Computed values

| Crystal | Case | Functional | Remark | Molecular E$_{ads}$, negative for exothermic adsorption [eV] |
|---|---|---|---|---|
| SiOCH, modeled as methylated amorphous SiO$_2$ with 2.8 Si-CH$_3$ and 1.4 OH per nm² | AsH3 adsorbed, 1.45 nm² of surface per supercell | optB88-vdW//r²SCAN+rVV10 | not checked against measurements; one patch of a glass that a learned potential made; the slab may have a lower form | -0.46 |
| amorphous Si$_3$N$_4$ film surface with NH$_2$ and NH site densities of 4.3 and 4.3 nm⁻², respectively | Co(CO)3(NO) adsorbed, 1.16 nm² of surface per supercell | optB88-vdW//r²SCAN+rVV10 | not checked against measurements; one patch of a glass that a learned potential made; the reference surface relaxed to a lower form; the slab has a lower form | -0.61 |
| clean W(110) surface | MoCl5 adsorbed on a full inhibitor layer of butanethiol (bound by BuSH → C4H9* + S* + ½ H2; 2.7 per nm²), less one molecule per cell,, 1.48 nm² of surface per supercell | optB88-vdW//r²SCAN+rVV10 | not checked against measurements | -5.14 |
| clean Ru(0001) surface | bis(ethylcyclopentadienyl)ruthenium adsorbed on a full inhibitor layer of butylphosphonic acid (bound by BuPO3H2 → PC4H10O3* + ½ H2; 5.7 per nm²), 1.57 nm² of surface per supercell | optB88-vdW//r²SCAN+rVV10 | not checked against measurements; the reference layer relaxed to a lower form | -0.89 |